When the reaction O-WF5* + H2S → O-WF4(SH)* + HF (co-reactant's ligand exchange; following O-H* + WF6 → O-WF5* + HF; the grafted W is bonded to one O of the surface) on (101)-oriented alpha-cristobalite SiO₂ with a silanol number of 4.9 OH/nm2 (all single silanols) (1.63 nm² supercell) is calculated with HSE06-D3(BJ)//r2SCAN+rVV10 (remark: not checked against measurements), the initial-state adsorption energy ΔE_ads (negative if energetically favourable) is -0.43 eV, the reaction energy from separated reactants to separated products is 0.53 eV, the energy of the separated products relative to the separated reactants for the best site identified is 0.42 eV, the ΔE (separated reactants → adsorbed products, before desorption) is 0.10 eV and the desorption energy of the gas-phase product is 0.44 eV.
When the reaction N-H* + P(NMe2)3 → N-P(NMe2)2* + HNMe2 (first ligand exchange) on β-Si₃N₄(0001) (NH₂: 6.0/nm², NH: 6.0/nm²) (1.50 nm² supercell) is calculated with rev-vdW-DF2//r2SCAN+rVV10 (remark: not checked against measurements), the initial-state adsorption energy ΔE_ads (negative if energetically favourable) is -0.58 eV, the reaction energy from separated reactants to separated products is -0.40 eV, the ΔE (separated reactants → adsorbed products, before desorption) is -0.79 eV and the desorption energy of the gas-phase product is 0.39 eV.